Computed values

Cu2WCl6 in P21/c by r²SCAN -> maximum local magnetic moment 1.19 Bohr magnetons, spontaneous magnetization 0.00 T, energy gain of the FM state over the most stable alternative spin configuration -15 meV per magnetic atom
K6Co4O11 in C2/m by r2SCAN+U -> crystal density 2.90 g/cc, signed distance to the hull of all other phases (positive above) 73 meV/atom
HgMnWBr7 in C2 by r2SCAN+U+rVV10 -> E_f -0.75 eV per atom
Pt2B in Imm2, treated as non-magnetic by r²SCAN -> crystal density 16.68 g/cc, energy of cohesion 6.10 eV per atom, density of states at the Fermi energy 0.351 per eV per atom
Lu2MnCrO7 in Imma by r2SCAN+U -> theoretical Eg 0.56 eV
scheelite HfGeO4 by PBE -> crystal density 8.20 g/cc, signed distance to the hull of all other phases (positive above) -8 meV/atom, energy of cohesion 6.31 eV per atom
defect chalcopyrite HgGa2Se4 by r²SCAN -> crystal density 5.95 g/cc, signed distance to the hull of all other phases (positive above) -31 meV/atom, energy of cohesion 2.93 eV per atom [experiment: density = 6.18 g/cm³ (defect chalcopyrite)]
Ba3W2O6N2 in R-3m by r²SCAN -> E_f -2.42 eV per atom
K3CuZn2As3 in P-62m by r2SCAN+rVV10 -> volume 25.4 Å³/atom
PdCrTe2 in P-3m1 by r²SCAN -> maximum local magnetic moment 3.43 Bohr magnetons, spontaneous magnetization 0.00 T, unsigned degree of spin polarisation at EF 0.0 %, energy gain of the FM state over the most stable alternative spin configuration -48 meV per magnetic atom
NaGeCl3 in R-3 by G₀W₀@r2SCAN -> offset of the lowest direct bandgap above the fundamental bandgap in one-shot GW before excitonic corrections 0.00 eV
BiSbO3 in R-3 by HSE06 -> theoretical minimum direct band gap 3.62 eV
LiCo4GaSe6 in P63 by r²SCAN -> total magnetic moment per atom 0.00 μB/atom
CuNbO3 in C2/m by r²SCAN -> crystal density 4.93 g/cc, signed distance to the hull of all other phases (positive above) 30 meV/atom, energy of cohesion 5.91 eV per atom
Ag3F8 in P-1 by r²SCAN (remark: the magnetic order is undecided) -> maximum local magnetic moment 0.54 Bohr magnetons, spontaneous magnetization 0.07 T, energy gain of the FM state over the most stable alternative spin configuration 0.2 meV per magnetic atom
SrFe2O3Cl2 in Immm by r2SCAN+U -> volume 17.0 Å³/atom